Computed values

CaCl2·4H2O (P-1) / r²SCAN+rVV10 / ratio of bulk modulus to shear modulus 2.16 / longitudinal acoustic velocity 5.10 km s⁻¹ / transverse acoustic velocity 2.73 km s⁻¹ / Debye velocity 3.04 km s⁻¹ / T_Debye 416 K / minimum lattice thermal conductivity 1.2 W m⁻¹ K⁻¹
ErCrTeO6 (P-31c, no. 163) / r²SCAN+U / ratio of bulk modulus to shear modulus 1.97 / longitudinal acoustic velocity 6.47 km s⁻¹ / transverse acoustic velocity 3.56 km s⁻¹ / Debye velocity 3.96 km s⁻¹ / T_Debye 515 K / minimum lattice thermal conductivity 1.4 W m⁻¹ K⁻¹
Sc3In2 (R-3m) / DFT-r2SCAN (remark: metallic, and in good metals electrons carry most of the heat) / ratio of bulk modulus to shear modulus 1.71 / longitudinal acoustic velocity 4.87 km s⁻¹ / transverse acoustic velocity 2.79 km s⁻¹ / Debye velocity 3.10 km s⁻¹ / T_Debye 325 K / minimum lattice thermal conductivity 0.72 W m⁻¹ K⁻¹
cesium potassium mercury fluoride (Cs4KHg3F12) (Im-3m, no. 229) / DFT-r2SCAN (remark: metallic, and in good metals electrons carry most of the heat) / ratio of bulk modulus to shear modulus 2.95 / longitudinal acoustic velocity 3.31 km s⁻¹ / transverse acoustic velocity 1.60 km s⁻¹ / Debye velocity 1.80 km s⁻¹ / T_Debye 198 K / minimum lattice thermal conductivity 0.49 W m⁻¹ K⁻¹